{"compound": "chalcopyrite CuGaS2", "space_group": "I-42d", "method": "HSE06+D3", "formation energy from the elements [eV/atom]": -0.73}
{"compound": "GaHf4N2", "space_group": "P6_3/mmc", "system": "(10-10) face", "method": "DFT (r2SCAN)", "work function Φ [eV]": 3.74}